PBEsol on rescaled r2SCAN geometries gives a free-standing 1.06 nm diameter [100] nanowire of MoSi2 [I4/mmm] (21 atoms per repeat, as Mo7Si14) (remark: not checked against measurements) a per-atom excess energy E$_{exc}$ vs. bulk (0 K) of 0.846 eV atom⁻¹ and an excess energy normalized by the nominal surface area at 0 K of 2.69 J/m^2.

r²SCAN predicts that a substrate-free layer, 0.21 nm thick, parallel to the (110) plane of cubic ruthenium monosilicide [Pm$\bar{3}$m] (1 atomic layer) (remark: not checked against measurements; magnetic here, unlike the bulk, perhaps spuriously) has a per-atom excess energy E$_{exc}$ vs. bulk (0 K) of 1.529 eV atom⁻¹ and an excess energy normalized by the nominal surface area at 0 K of 2.04 J/m^2.

r²SCAN gives an isolated [0001] nanowire with a diameter of 0.44 nm, made of hexagonal tantalum nitride [P$\bar{6}$m2] (4 atoms per repeat, as Ta2N2) (remark: not checked against measurements; magnetic here, unlike the bulk, perhaps spuriously) a per-atom excess energy E$_{exc}$ vs. bulk (0 K) of 2.209 eV atom⁻¹ and an excess energy normalized by the nominal surface area at 0 K of 3.58 J/m^2.

r²SCAN gives a substrate-free layer, 0.27 nm thick, parallel to the (110) plane of cubic rhodium [Fm$\bar{3}$m] (2 atomic layers) (remark: not checked against measurements) a per-atom excess energy E$_{exc}$ vs. bulk (0 K) of 1.358 eV atom⁻¹ and an excess energy normalized by the nominal surface area at 0 K of 2.13 J/m^2.

RPBE on rescaled r2SCAN geometries gives a substrate-free layer, 1.23 nm thick, parallel to the (100) plane of cubic silver [Fm$\bar{3}$m] (6 atomic layers) (remark: not checked against measurements) a per-atom excess energy E$_{exc}$ vs. bulk (0 K) of 0.112 eV atom⁻¹ and an excess energy normalized by the nominal surface area at 0 K of 0.61 J/m^2.

r²SCAN gives a free-standing 0.8 nm diameter [110] nanowire of TaAs [I41md] (14 atoms per repeat, as Ta7As7) (remark: not checked against measurements; partly reconstructed from the ideal cut) a per-atom excess energy E$_{exc}$ vs. bulk (0 K) of 0.621 eV atom⁻¹ and an excess energy normalized by the nominal surface area at 0 K of 1.14 J/m^2.

RPBE on rescaled PBEsol geometries predicts that a free-standing 0.93 nm diameter [110] nanowire of CoAl [Pm-3m] (24 atoms per repeat, as Al12Co12) (remark: not checked against measurements) has a per-atom excess energy E$_{exc}$ vs. bulk (0 K) of 0.739 eV atom⁻¹ and an excess energy normalized by the nominal surface area at 0 K of 2.36 J/m^2.

PBEsol on rescaled r2SCAN geometries predicts that a free-standing 0.8 nm diameter [110] nanowire of IrAl [Pm-3m] (16 atoms per repeat, as Al8Ir8) (remark: not checked against measurements) has a per-atom excess energy E$_{exc}$ vs. bulk (0 K) of 1.218 eV atom⁻¹ and an excess energy normalized by the nominal surface area at 0 K of 2.93 J/m^2.

r²SCAN gives a free-standing 0.71 nm thick (111) film of Al3Sc [Pm-3m] (3 atomic layers) (remark: not checked against measurements) a per-atom excess energy E$_{exc}$ vs. bulk (0 K) of 0.416 eV atom⁻¹ and an excess energy normalized by the nominal surface area at 0 K of 1.38 J/m^2.

RPBE on rescaled r2SCAN geometries gives a substrate-free layer, 5.07 nm thick, parallel to the (111) plane of cubic aluminum [Fm$\bar{3}$m] (22 atomic layers) (remark: not checked against measurements) a per-atom excess energy E$_{exc}$ vs. bulk (0 K) of 0.030 eV atom⁻¹ and an excess energy normalized by the nominal surface area at 0 K of 0.74 J/m^2.

r²SCAN predicts that a free-standing 0.62 nm thick (100) film of Au [Fm-3m] (3 atomic layers) (remark: not checked against measurements) has a per-atom excess energy E$_{exc}$ vs. bulk (0 K) of 0.378 eV atom⁻¹ and an excess energy normalized by the nominal surface area at 0 K of 1.07 J/m^2.

RPBE on rescaled r2SCAN geometries gives an isolated [110] nanowire with a diameter of 0.81 nm, made of cubic zirconium nitride [Fm$\bar{3}$m] (14 atoms per repeat, as Zr7N7) (remark: not checked against measurements) a per-atom excess energy E$_{exc}$ vs. bulk (0 K) of 0.776 eV atom⁻¹ and an excess energy normalized by the nominal surface area at 0 K of 2.07 J/m^2.

RPBE on rescaled r2SCAN geometries gives a free-standing 0.93 nm thick (111) film of NiSi2 [Fm-3m] (9 atomic layers, both faces Si-terminated and cut 0.78 Å above the next Ni layer) (remark: not checked against measurements) a per-atom excess energy E$_{exc}$ vs. bulk (0 K) of 0.158 eV atom⁻¹ and an excess energy normalized by the nominal surface area at 0 K of 0.88 J/m^2.

r²SCAN gives a free-standing 0.47 nm diameter [110] nanowire of TiAl [P4/mmm] (indices of the four-atom cell, 3 atoms per repeat, as Al2Ti) (remark: not checked against measurements; the relaxation wasn't fully converged; magnetic here, unlike the bulk, perhaps spuriously) an energy per atom relative to the bulk crystal at 0 K (excess atoms referenced to Al metal) of 1.638 eV atom⁻¹ and a surface energy per nominal area at 0 K (excess atoms referenced to Al metal) of 1.91 J/m^2.

r²SCAN gives a substrate-free layer, 0.63 nm thick, parallel to the (100) plane of cubic molybdenum [Im$\bar{3}$m] (4 atomic layers) (remark: not checked against measurements; magnetic here, unlike the bulk, perhaps spuriously) a per-atom excess energy E$_{exc}$ vs. bulk (0 K) of 1.071 eV atom⁻¹ and an excess energy normalized by the nominal surface area at 0 K of 3.45 J/m^2.

r²SCAN predicts that a free-standing 2.33 nm thick (100) film of TiN [Fm-3m] (11 atomic layers) (remark: not checked against measurements) has a per-atom excess energy E$_{exc}$ vs. bulk (0 K) of 0.074 eV atom⁻¹ and an excess energy normalized by the nominal surface area at 0 K of 1.46 J/m^2.

r²SCAN gives a free-standing 0.43 nm thick (100) film of NiAl [Pm-3m] (3 atomic layers, both faces Al-terminated) (remark: not checked against measurements) an energy per atom relative to the bulk crystal at 0 K (excess atoms referenced to Al metal) of 0.492 eV atom⁻¹ and a surface energy per nominal area at 0 K (excess atoms referenced to Al metal) of 1.45 J/m^2.

r²SCAN predicts that an isolated [2$\bar{1}$$\bar{1}$0] nanowire with a diameter of 1.51 nm, made of hexagonal ruthenium [P6$_3$/mmc] (36 atoms per repeat) (remark: not checked against measurements; magnetic here, unlike the bulk, perhaps spuriously) has a per-atom excess energy E$_{exc}$ vs. bulk (0 K) of 0.728 eV atom⁻¹ and an excess energy normalized by the nominal surface area at 0 K of 3.26 J/m^2.

PBEsol on rescaled r2SCAN geometries gives a free-standing 2.32 nm thick (110) film of RuAl [Pm-3m] (11 atomic layers) (remark: not checked against measurements) a per-atom excess energy E$_{exc}$ vs. bulk (0 K) of 0.180 eV atom⁻¹ and an excess energy normalized by the nominal surface area at 0 K of 2.54 J/m^2.

RPBE on rescaled r2SCAN geometries gives a substrate-free layer, 1.98 nm thick, parallel to the (110) plane of tetragonal copper dialuminide [I4/mcm] (19 atomic layers, both faces Al-terminated and cut 0.77 Å above the next Cu layer) (remark: not checked against measurements) an energy per atom relative to the bulk crystal at 0 K (excess atoms referenced to Cu metal) of 0.077 eV atom⁻¹ and a surface energy per nominal area at 0 K (excess atoms referenced to Cu metal) of 0.81 J/m^2.

RPBE on rescaled r2SCAN geometries gives a free-standing 0.43 nm thick (100) film of Mo3Si [Pm-3n] (3 atomic layers, both faces Mo/Si-terminated) (remark: not checked against measurements) a formation energy per atom relative to the bulk compound at 0 K (chemical potential of excess atoms taken from silicon in the diamond structure) of 1.008 eV atom⁻¹ and an excess energy normalized by nominal surface area (T = 0 K, extra atoms referred to diamond-phase Si) of 2.33 J/m^2.

r²SCAN gives a substrate-free layer, 1.19 nm thick, parallel to the (10$\bar{1}$0) plane of hexagonal osmium [P6$_3$/mmc] (10 atomic layers, both faces Os-terminated and cut 0.79 Å above the next layer) (remark: not checked against measurements; magnetic here, unlike the bulk, perhaps spuriously) a per-atom excess energy E$_{exc}$ vs. bulk (0 K) of 0.538 eV atom⁻¹ and an excess energy normalized by the nominal surface area at 0 K of 3.64 J/m^2.

PBEsol on rescaled r2SCAN geometries gives an isolated [111] nanowire with a diameter of 1.04 nm, made of cubic rhodium silicide [P2$_1$3] (54 atoms per repeat, as Rh27Si27) (remark: not checked against measurements; partly reconstructed from the ideal cut) a per-atom excess energy E$_{exc}$ vs. bulk (0 K) of 0.684 eV atom⁻¹ and an excess energy normalized by the nominal surface area at 0 K of 2.24 J/m^2.

PBEsol gives an isolated [111] nanowire with a diameter of 0.73 nm, made of cubic platinum [Fm$\bar{3}$m] (19 atoms per repeat) (remark: not checked against measurements) a per-atom excess energy E$_{exc}$ vs. bulk (0 K) of 1.217 eV atom⁻¹ and an excess energy normalized by the nominal surface area at 0 K of 2.37 J/m^2.

r²SCAN predicts that an isolated [0001] nanowire with a diameter of 0.96 nm, made of hexagonal molybdenum phosphide [P$\bar{6}$m2] (16 atoms per repeat, as Mo8P8) (remark: not checked against measurements; magnetic here, unlike the bulk, perhaps spuriously) has a per-atom excess energy E$_{exc}$ vs. bulk (0 K) of 0.862 eV atom⁻¹ and an excess energy normalized by the nominal surface area at 0 K of 2.30 J/m^2.

PBEsol on rescaled r2SCAN geometries gives a free-standing 1.26 nm thick (10-10) film of WC [P-6m2] (10 atomic layers, unlike faces with the top one C-terminated) (remark: not checked against measurements) a per-atom excess energy E$_{exc}$ vs. bulk (0 K) of 0.410 eV atom⁻¹ and an excess energy normalized by the nominal surface area at 0 K of 4.00 J/m^2.

RPBE on rescaled r2SCAN geometries gives a substrate-free layer, 0.98 nm thick, parallel to the (100) plane of cubic PtAl [P2$_1$3] (8 atomic layers, both faces Al/Pt-terminated and cut 0.92 Å above the next Al/Pt layer) (remark: not checked against measurements) a per-atom excess energy E$_{exc}$ vs. bulk (0 K) of 0.235 eV atom⁻¹ and an excess energy normalized by the nominal surface area at 0 K of 1.23 J/m^2.

PBEsol on rescaled r2SCAN geometries predicts that a substrate-free layer, 3.92 nm thick, parallel to the (111) plane of cubic copper [Fm$\bar{3}$m] (19 atomic layers) (remark: not checked against measurements) has a per-atom excess energy E$_{exc}$ vs. bulk (0 K) of 0.058 eV atom⁻¹ and an excess energy normalized by the nominal surface area at 0 K of 1.60 J/m^2.

RPBE on rescaled r2SCAN geometries predicts that a substrate-free layer, 0.66 nm thick, parallel to the (100) plane of tetragonal tantalum phosphide [I4$_1$md] (4 atomic layers) (remark: not checked against measurements) has a per-atom excess energy E$_{exc}$ vs. bulk (0 K) of 0.739 eV atom⁻¹ and an excess energy normalized by the nominal surface area at 0 K of 2.46 J/m^2.

RPBE on rescaled r2SCAN geometries predicts that an isolated [010] nanowire with a diameter of 0.6 nm, made of orthorhombic nickel monosilicide [Pnma] (8 atoms per repeat, as Ni4Si4) (remark: not checked against measurements) has a per-atom excess energy E$_{exc}$ vs. bulk (0 K) of 0.877 eV atom⁻¹ and an excess energy normalized by the nominal surface area at 0 K of 1.72 J/m^2.

RPBE on rescaled r2SCAN geometries predicts that a substrate-free layer, 1.53 nm thick, parallel to the (111) plane of cubic cobalt disilicide [Fm$\bar{3}$m] (15 atomic layers, both faces Si-terminated and cut 0.77 Å above the next Co layer) (remark: not checked against measurements) has a per-atom excess energy E$_{exc}$ vs. bulk (0 K) of 0.137 eV atom⁻¹ and an excess energy normalized by the nominal surface area at 0 K of 1.32 J/m^2.

RPBE on rescaled PBEsol geometries gives a substrate-free layer, 1.21 nm thick, parallel to the (100) plane of cubic cobalt [Fm$\bar{3}$m] (7 atomic layers) (remark: not checked against measurements) a per-atom excess energy E$_{exc}$ vs. bulk (0 K) of 0.246 eV atom⁻¹ and an excess energy normalized by the nominal surface area at 0 K of 2.19 J/m^2.